Compound; Space group; Theory; Remark; Energy of formation [eV/atom]
tetragonal BeInAlSe₄ (beryllium indium aluminum selenide); I4̄; r2SCAN+D3(BJ)-ATM; doubtful: it includes the strain energy of another functional's geometry; -0.87
monoclinic ZrWSn₂S₈ (zirconium tungsten tin sulfide); C2/m; TM; doubtful: it includes the strain energy of another functional's geometry; -0.75
orthorhombic AgPSe; Pnma; HSE06 hybrid DFT; doubtful: it includes the strain energy of another functional's geometry; -0.10
trigonal CsRb₂ScP₂O₈; P3̄m1; r2SCAN+D3(BJ)-ATM; -; -2.81
BaGeO; R-3m; r2SCAN meta-GGA; -; -1.56
rhombohedral Ga₂CO; R3̄m; r2SCAN+rVV10; -; -0.51
AuGaSSe; I212121; r2SCAN+SOC; -; -0.41
monoclinic ordered Zr₀.₅Ti₀.₅Si₂; C2/m; GGA-PBEsol; -; -0.46